DFT results

compound & symmetry & method & ε$_∞$ & lowest zone-centre optical mode frequency [cm-1] & maximum phonon frequency ω$_{max}$ at Γ (with NAC) [cm-1] \\
\hline
Cs2W2O7 & Cmce & r2SCAN & 2.95 & -38 & 979 \\
LiSrSb & Pnma, No. 62 & r2SCAN & 8.51 & 62 & 343 \\